- BaMn(SO4)2 (space group P321): r2SCAN+U and HSE06 largest shear thickness coupling k2 1.0 %, largest clamped film e31f 0.19 C/m², largest harvesting figure 0.49 GPa
- AlCuIn4Se8 (space group P-42m): r2SCAN+rVV10 and r2SCAN largest shear thickness coupling k2 2.6 %, largest clamped film e31f 0.27 C/m², largest harvesting figure 0.71 GPa
- BeS5Zn4 (space group I-4m2): r2SCAN meta-GGA largest shear thickness coupling k2 0.1 %, largest clamped film e31f 0.09 C/m², largest harvesting figure 0.1 GPa
- 4H-zinc selenide (space group P63mc): r2SCAN meta-GGA largest shear thickness coupling k2 0.0 %, largest clamped film e31f 0.04 C/m², largest harvesting figure 0.02 GPa
- Ag3Ga3SiSe8 (space group P-4): r2SCAN+rVV10 and r2SCAN largest shear thickness coupling k2 3.5 %, largest clamped film e31f 0.28 C/m², largest harvesting figure 0.91 GPa
- SrMgH4 (space group Cmc21): r2SCAN meta-GGA largest shear thickness coupling k2 9.8 %, largest clamped film e31f 0.72 C/m², largest harvesting figure 5.1 GPa
- BiLaPd (space group F-43m): r2SCAN+rVV10 and r2SCAN largest shear thickness coupling k2 0.6 %, largest clamped film e31f 0.24 C/m², largest harvesting figure 0.31 GPa
- F5GeSb (space group P1): r2SCAN+rVV10 and r2SCAN largest shear thickness coupling k2 35.0 %, largest clamped film e31f 0.72 C/m², largest harvesting figure 3.2 GPa
- GaAl7N8 (space group Cm): r2SCAN meta-GGA largest shear thickness coupling k2 5.3 %, largest clamped film e31f 0.93 C/m², largest harvesting figure 10.0 GPa
- Mg2O6SnV (space group P1): r2SCAN+U and HSE06 largest shear thickness coupling k2 9.7 %, largest clamped film e31f 1.47 C/m², largest harvesting figure 10.8 GPa
- melilite-type Ge2MgO7Sr2: r2SCAN meta-GGA largest shear thickness coupling k2 0.7 %, largest clamped film e31f 0.16 C/m², largest harvesting figure 0.3 GPa
- cadmium telluromolybdate (space group P-421m): r2SCAN+rVV10 and r2SCAN largest shear thickness coupling k2 8.7 %, largest clamped film e31f 0.86 C/m², largest harvesting figure 3.5 GPa
- InMg2N4Sb (space group Pmn21): r2SCAN meta-GGA largest shear thickness coupling k2 9.0 %, largest clamped film e31f 1.05 C/m², largest harvesting figure 11.1 GPa
- La2ZnTi2O8 (space group P-4m2): r2SCAN meta-GGA largest shear thickness coupling k2 0.3 %, largest clamped film e31f 0.23 C/m², largest harvesting figure 0.24 GPa
- F4MgZn (space group Pnc2): r2SCAN meta-GGA largest shear thickness coupling k2 0.7 %, largest clamped film e31f 0.18 C/m², largest harvesting figure 0.57 GPa
- wurtzite-stannite CdCu2Se4Si: r2SCAN meta-GGA largest shear thickness coupling k2 0.6 %, largest clamped film e31f 0.21 C/m², largest harvesting figure 0.5 GPa
- rhabdophane-type samarium phosphate (space group P6422): r2SCAN meta-GGA largest shear thickness coupling k2 0.0 %, largest clamped film e31f 0.04 C/m², largest harvesting figure 0.03 GPa
- CdLi2O4Si (space group Pmn21): r2SCAN meta-GGA largest shear thickness coupling k2 12.6 %, largest clamped film e31f 1.07 C/m², largest harvesting figure 15.9 GPa
- copper germanium sulfide (space group Cmc21): r2SCAN meta-GGA largest shear thickness coupling k2 0.4 %, largest clamped film e31f 0.17 C/m², largest harvesting figure 0.27 GPa
- Ga2Se2Te2Zn (space group C2): r2SCAN+rVV10 and r2SCAN largest shear thickness coupling k2 0.5 %, largest clamped film e31f 0.10 C/m², largest harvesting figure 0.09 GPa
- BCuHg2S4 (space group I-4): r2SCAN meta-GGA largest shear thickness coupling k2 5.6 %, largest clamped film e31f 0.66 C/m², largest harvesting figure 2.5 GPa
- tin(II) oxysulfate (space group P-421c): r2SCAN meta-GGA largest shear thickness coupling k2 0.9 %, largest clamped film e31f 0.18 C/m², largest harvesting figure 0.22 GPa
- BiO4Ru (space group Pc): r2SCAN and PBEsol+U largest shear thickness coupling k2 24.8 %, largest clamped film e31f 2.83 C/m², largest harvesting figure 17.0 GPa
- iron thiogallate (space group I-42m): r2SCAN and HSE06 largest shear thickness coupling k2 0.1 %, largest clamped film e31f 0.07 C/m², largest harvesting figure 0.08 GPa